Q: What does r2SCAN+rVV10 give for K4AuBrCl2 in P2/m, no. 10?
A: The electron mass (along b) is 0.30 m_e, the electron mass (at 19° from a) is 1.1 m_e and the electron mass (at 19° from the normal to the ab plane) is 2.5 m_e.

Task: estimate the r2SCAN+rVV10 result for C6H14O5 in P21, no. 4.
Answer: electron mass (along b) 1.9 m_e, electron mass (normal to the bc plane) 2.6 m_e and electron mass (along c) 21 m_e

Task: estimate the DFT-r2SCAN result for SrMg30ZnO32 in P4/mmm, no. 123.
Answer: electron mass (in the ab plane) 0.37 m_e and electron mass (along c) 0.36 m_e

Task: estimate the r2SCAN+rVV10 result for Fr2CoS2 in Ibam.
Answer: electron mass (along c) 2.1 m_e, electron mass (along b) 14 m_e and electron mass (along a) 15 m_e

Task: estimate the r2SCAN+U result for Ca2CoNbO6 in P21/c, no. 14.
Answer: electron mass (at 11° from a) 0.76 m_e, electron mass (along b) 0.77 m_e and electron mass (at 11° from the normal to the ab plane) 0.86 m_e

Q: What does r2SCAN+rVV10 give for Ca(H2PO2)2 (calcium hypophosphite) in C2/c, no. 15?
A: The electron mass (at 2° from c) is 1.5 m_e, the electron mass (along b) is 3.4 m_e and the electron mass (at 2° from the normal to the bc plane) is 7.0 m_e.

Task: estimate the r2SCAN+rVV10 result for Rb2K2ZnSb2 in R-3m, no. 166.
Answer: electron mass (in the ab plane) 0.28 m_e and electron mass (along c) 0.24 m_e

Task: estimate the r2SCAN+U result for Gd3UO7 in P-1, no. 2.
Answer: electron mass (at 2° from c) 5.8 m_e and electron mass (at 23° from [1−10]) 45 m_e

Task: estimate the r2SCAN+U result for NaCuCrCl6 in C2.
Answer: electron mass (along b) 8.1 m_e

Task: estimate the DFT-r2SCAN result for LiO2 (lithium superoxide) in Pbca, no. 61.
Answer: electron mass (along c) 5.3 m_e, electron mass (along a) 10 m_e and electron mass (along b) 18 m_e

Q: What does r2SCAN+U give for FeV(PO4)2(OH)2 in P-1, no. 2?
A: The electron mass (along a) is 1.2 m_e, the electron mass (at 23° from [011]) is 16 m_e and the electron mass (at 12° from [01−1]) is 21 m_e.

Q: What does r2SCAN+rVV10 give for BaGa2Se2S2 in Cccm, no. 66?
A: The electron mass (along b) is 0.40 m_e, the electron mass (along a) is 0.40 m_e and the electron mass (along c) is 0.51 m_e.